DFT results

PBE+D3 run on P4 Si3 in I-43d, neutral vacant Si site, 28-atom cell (remark: doubtful: the average over energy may be far from the value at the Fermi level itself, and can even change the other way) finished: density of states within about 0.4 eV of the Fermi energy = 0.305 states/eV per atom
WC run on C3 Ge2 Si4 Sn1 in Cm, neutral antisite C on the Ge sublattice (3-fold site), 30-atom cell finished: density of states within about 0.4 eV of the Fermi energy = 0.115 states/eV per atom
RPBE run on B2 YRh in Pm-3m finished: density of states within about 0.4 eV of the Fermi energy = 0.452 states/eV per atom
PBE+D3(BJ) run on Mo3 Re1 S4 Te4 in Pm finished: density of states within about 0.4 eV of the Fermi energy = 0.247 states/eV per atom
LDA run on Ge2 Pd1 Pt1 in Pmn2_1 finished: density of states within about 0.4 eV of the Fermi energy = 0.271 states/eV per atom, mixing enthalpy with respect to Pnma PtGe and Pnma PdGe = -12.64 meV atom⁻¹
rev-vdW-DF2 run on PtPd5Si3 in Amm2, neutral Pd vacancy (site 1 of 3), 36-atom cell finished: density of states within about 0.4 eV of the Fermi energy = 0.231 states/eV per atom
GGA-PBE run on Hf1 Si4 Ti1 in Amm2, neutral vacant Hf site, 30-atom cell finished: density of states within about 0.4 eV of the Fermi energy = 0.273 states/eV per atom
r²SCAN run on Pt1 Sb1 Sr1 in P-6m2, neutral vacant Sb site, under +0.75% of biaxial strain in the (0001) plane (on the ordered crystal's own axes), 24-atom cell finished: density of states within about 0.4 eV of the Fermi energy = 0.490 states/eV per atom
vdW-DF-cx run on InGa6As2Sb5 in R3m finished: density of states within about 0.4 eV of the Fermi energy = 0.048 states/eV per atom
r²SCAN run on B6 Mn2 Ti1 in R-3m, neutral H interstitial, 36-atom cell finished: density of states within about 0.4 eV of the Fermi energy = 0.292 states/eV per atom, spin polarization near EF = 26.41 %, M_tot per cell = 22.82 μB, max. atomic spin moment ms = 2.877 μB
r²SCAN run on AgAuCu2Al8 in C222 finished: density of states within about 0.4 eV of the Fermi energy = 0.306 states/eV per atom
r²SCAN run on C2 Ge1 Si2 Sn1 in P3m1, N at the C position (next to 3 Si and 1 Sn), 1 in 8 finished: density of states within about 0.4 eV of the Fermi energy = 0.090 states/eV per atom